## amorphous Al2O3 with 7.2 OH per nm², tetrakis(dimethylamido)molybdenum adsorbed on a full inhibitor layer of acetylacetone (enol) (bound by Hacac + OH* → C5H7O2* + H2O; 3.6 per nm²), 1.11 nm² cell, gas at 10 Pa
transition-state theory on r2SCAN+rVV10 results
remark: not checked against measurements; one patch of a glass that a learned potential made; the slab has a lower form; with estimated vibrations
log10 of the equilibrium fractional coverage by the intact molecule, ignoring reactions (250 °C): -9.5

## amino-functionalized HfO₂(001) (monoclinic phase, μ-NH₂ coverage 3.8/nm², μ-OH coverage 3.8/nm²), (dimethylamino)trimethylsilane adsorbed, 1.06 nm² surface unit cell, gas-phase pressure of 10 Pa
transition-state theory on optB88-vdW//r2SCAN+rVV10 results
remark: not checked against measurements; the slab has a lower form
log10 of the equilibrium fractional coverage by the intact molecule, ignoring reactions (250 °C): -6.3

## amorphous SiO2 with 4.1 OH per nm², MoO2Cl2 adsorbed on a full inhibitor layer of pinacolborane (bound by HBpin + H* → BC6H12O2* + H2; 2.8 per nm²), 1.45 nm² cell, gas at 10 Pa
transition-state theory on optB88-vdW//r2SCAN+rVV10 results
remark: not checked against measurements; one patch of a glass that a learned potential made; the reference layer relaxed to a lower form; the slab has a lower form; with estimated vibrations
log10 of the equilibrium fractional coverage by the intact molecule, ignoring reactions (400 °C): -8.8

## OH/NH-covered β-Si₃N₄(0001), with 6.0 OH nm⁻² and 6.0 NH nm⁻², bis(ethylcyclopentadienyl)ruthenium adsorbed on a full inhibitor layer of bis(dimethylamino)dimethylsilane (bound by SiMe2(NMe2)2 + H* → SiC4H12N* + C2H7N; 2.0 per nm²), less one molecule per cell,, 1.50 nm² surface unit cell, gas-phase pressure of 10 Pa
transition-state theory on ωB97M-V//r2SCAN+rVV10 results
remark: not checked against measurements; the slab has a lower form; with estimated vibrations
log10 of the equilibrium fractional coverage by the intact molecule, ignoring reactions (250 °C): -3.1

## bare tungsten(110), Mo(CO)6 adsorbed on a full inhibitor layer of butyltrihydroxysilane (bound by Si(nBu)(OH)3 → SiC4H11O3* + ½ H2; 5.4 per nm²), less one molecule per cell,, 1.48 nm² surface unit cell, gas-phase pressure of 10 Pa
transition-state theory on optB88-vdW//r2SCAN+rVV10 results
remark: not checked against measurements; the reference layer relaxed to a lower form; with estimated vibrations
log10 of the equilibrium fractional coverage by the intact molecule, ignoring reactions (250 °C): -5.9

## bare Cu(111), HfCl4 adsorbed on a full inhibitor layer of 3-hexyne (bound by hexyne → C6H9* + ½ H2; 2.7 per nm²), less one molecule per cell,, 1.48 nm² cell, gas at 10 Pa
transition-state theory on optB88-vdW//r2SCAN+rVV10 results
remark: not checked against measurements; with estimated vibrations
log10 of the equilibrium fractional coverage by the intact molecule, ignoring reactions (250 °C): -2.4

## clean TiN (100) facet, HfCl4 adsorbed on a full inhibitor layer of butanal (bound by butanal → C4H7O* + ½ H2; 5.6 per nm²), less one molecule per cell,, 1.78 nm² surface unit cell, gas-phase pressure of 10 Pa
transition-state theory on optB88-vdW//r2SCAN+rVV10 results
remark: not checked against measurements; it binds more strongly between the inhibitors; with estimated vibrations
log10 of the equilibrium fractional coverage by the intact molecule, ignoring reactions (250 °C): -8.7

## bare ruthenium(0001), trimethylamine adsorbed, 1.01 nm² surface unit cell, gas-phase pressure of 10 Pa
transition-state theory on optB88-vdW//r2SCAN+rVV10 results
remark: not checked against measurements
log10 of the equilibrium fractional coverage by the intact molecule, ignoring reactions (250 °C): -0.7